First-principles data

compound & system & functional & remark & shortest intracluster Al–Al distance [Å] & shortest distance to a surface O atom [Å] & cluster charge by Bader (QTAIM) partitioning [e] & m$_s$ of the cluster (Hirshfeld, net) [μB] & adhesion energy from a single-point free-cluster reference at the supported geometry (positive if bound) [eV] \\
\hline
a 3-atom Al cluster on bare rutile TiO2(110) & lowest heaped or upright form & r2SCAN+rVV10 & the lowest form lies wholly beneath the top layer; depends on the slab's thickness & 2.57 & 1.82 & 3.26 & 1.1 & 7.79 \\